First-principles data

PBEsol ΔSCF on r2SCAN+rVV10 geometries gives an N atom (in C7H14HfN3; bonded to 2 H, N and Hf) of the adsorbed product of the step O-Hf(C5H5)(NMe2)2* + N2H4 → O-Hf(C5H5)(NMe2)(NHNH2)* + HNMe2 (earlier: HfCp(NMe2)3 binds at O-H and loses NMe2 as HNMe2) on α-cristobalite SiO2(101) slab with single (Q3) silanols at a coverage of 4.9 nm⁻² (coverage 0.61 per nm²) (remark: its lab check passed, but had no case like this; the product may have lower forms) a N 1s core ionization energy (relative to the vacuum level of the surface with no adsorbate, calibrated using one experimental peak) of 406.76 eV.
HSE06 ΔSCF on r2SCAN+rVV10 geometries gives a surface N atom (bonded to H and Si, and to Zr of the adsorbate; accepting an H bond from N; 0.1 Å above the adsorbate-free surface's top heavy atom) beside the adsorbed product of the step N-Zr(NEtMe)3* + NH3 → N-Zr(NH2)(NEtMe)2* + HNEtMe (earlier: Zr(NEtMe)4 binds at N-H and loses NEtMe as HNEtMe) on β-Si3N4(0001) with 6.0 NH2 and 6.0 NH per nm² (coverage 0.67 per nm²) (remark: its lab check passed, but had no case like this; the product may have lower forms) a N 1s core ionization energy (relative to the vacuum level of the surface with no adsorbate, calibrated using one experimental peak) of 400.20 eV and a N 1s CLS relative to the substrate component of -0.24 eV.
HSE06 ΔSCF on r2SCAN+rVV10 geometries predicts that an N atom (bonded to 2 C and Si, and to Hf of the surface) of intact adsorbed SiH2(NMe2)2 on hydroxylated (-111) surface of monoclinic HfO2 with 2.3 terminal and 2.3 bridging OH groups per nm² (coverage 0.76 per nm²) (remark: its lab check passed, but had no case like this; a bond of the surface opens) has a N 1s core ionization energy (relative to the vacuum level of the surface with no adsorbate, calibrated using one experimental peak) of 403.90 eV.
RPBE ΔSCF on r2SCAN+rVV10 geometries predicts that an N atom (in FN; bonded to F, and to 4 Cu of the surface) of reacted NF3 (split into FN (on Cu) and 2 × F (on Cu)) on bare Cu(100) slab (coverage 0.99 per nm²) (remark: its lab check passed, but had no case like this; other products may be lower) has a BE(N 1s) relative to the Fermi edge with single-line experimental calibration of 398.35 eV.
PBEsol ΔSCF on r2SCAN+rVV10 geometries gives an N atom (in C6H18N3Ta; bonded to 2 C and Ta; N-C 1.46 Å, N-Ta 1.94 Å) of the adsorbed product of the step O-H* + O-Ta(NMe2)4* → (O)2Ta(NMe2)3* + HNMe2 (earlier: Ta(NMe2)5 binds at O-H and loses NMe2 as HNMe2) on amorphous InGaZnO4 bearing 6.9 OH groups per square nanometer (coverage 0.86 per nm²) (remark: its lab check passed, but had no case like this; one small patch, and a learned potential made the glass; the surface is metastable, as it has a lower form; the product may have lower forms) a N 1s core ionization energy (relative to the vacuum level of the surface with no adsorbate, calibrated using one experimental peak) of 403.99 eV.
HSE06 ΔSCF on r2SCAN+rVV10 geometries predicts that a surface N atom (bonded to 3 H and Al; donating an H bond to N, donating an H bond to O; 0.1 Å above the adsorbate-free surface's top heavy atom) beside reacted acetic acid (split into C2H3O2 (with no bond to the surface) and H (on N)) on AlN(10-10) surface with every topmost Al capped by one NH2 and every topmost N by one H (coverage 1.08 per nm²) (remark: its lab check passed, but had no case like this; other products may be lower) has a N 1s core ionization energy (relative to the vacuum level of the surface with no adsorbate, calibrated using one experimental peak) of 403.92 eV and a N 1s CLS relative to the substrate component of 2.98 eV.
HSE06 ΔSCF on r2SCAN+rVV10 geometries predicts that an N atom (bonded to 2 C and Hf, and to La of the surface; one of 3 alike) of intact adsorbed Hf(NMe2)4 on adsorbate-free hexagonal La2O3(0001) (coverage 0.83 per nm²) (remark: its lab check passed, but had no case like this; a little less sure, as it converged slowly) has a N 1s core ionization energy (relative to the vacuum level of the surface with no adsorbate, calibrated using one experimental peak) of 402.48 eV.
RPBE ΔSCF on r2SCAN+rVV10 geometries gives an N atom (bonded to 3 F, and to W of the surface) of intact adsorbed NF3 on bare W(110) slab (coverage 0.88 per nm²) (remark: its lab check passed, but had no case like this; at best metastable, as a reacted form is lower) a BE(N 1s) relative to the Fermi edge with single-line experimental calibration of 404.63 eV.
r2SCAN ΔSCF on HSE06 geometries gives an added N atom (bonded to 2 Ga at 1.87 to 1.88 Å, 1 Zn at 2.02 Å and 1 In at 2.17 Å; 6.3 Å into the amorphous InGa3Zn2O8 from the interface) at N on O's site with added H (charge 0; 4.9 Å into the amorphous InGa3Zn2O8 from the interface) in a stack of amorphous HfO2 on amorphous InGa3Zn2O8 (remark: atoms' shifts narrowly missed their lab check; one small model of the interface; includes a wider rearrangement of the stack) a N 1s core level to amorphous InGa3Zn2O8 VBM energy separation (calibrated to one measured peak) of 395.24 eV.
LAK ΔSCF on r2SCAN geometries predicts that an N atom (bonded to 5 Ti at 2.00 to 2.33 Å; 2.9 Å from the defect's centre; in the electrode's outer plane) at interstitial Cl (2.3 Å into the monoclinic ZrO2(010) from the electrode's outer plane) in a stack of m-phase ZrO2(010) film between TiN(001) contacts with 5.5 added oxygen atoms per square nanometer (remark: atoms' shifts narrowly missed their lab check; one small model of the interface) has a N 1s CEBE (zero at EF, scale calibrated to one measured line) of 396.23 eV and an EB(N 1s) − mean EB(N 1s, defect-free electrode interior) of -0.89 eV.
r2SCAN ΔSCF on r2SCAN+rVV10 geometries predicts that an N atom (bonded to C and W, and to Si of the surface) of intact adsorbed W(NtBu)2(NMe2)2 on clean NiSi(010) surface (indexed in Pnma with b as the shortest axis) (coverage 0.44 per nm²) (remark: its lab check passed, but had no case like this; the thin slab distorts; the surface is metastable, as it has a lower form; partly dissociated, with a bond stretched by over 18%) has a BE(N 1s) relative to the Fermi edge with single-line experimental calibration of 397.42 eV.
PBEsol ΔSCF on r2SCAN+rVV10 geometries predicts that a surface N atom (bonded to 3 Ga, and to Ga of the adsorbate; 1.7 Å below the adsorbate-free surface's top heavy atom) beside the adsorbed product of the step N-GaMe2* + NH3 → N-GaMe(NH2)* + CH4 (earlier: GaMe3 binds at N-H and loses Me as CH4) on GaN(10-10) surface with every topmost Ga capped by one NH2 and every topmost N by one H (coverage 1.01 per nm²) (remark: its lab check passed, but had no case like this; the product may have lower forms) has a N 1s core ionization energy (relative to the vacuum level of the surface with no adsorbate, calibrated using one experimental peak) of 401.30 eV and a N 1s CLS relative to the substrate component of 0.06 eV.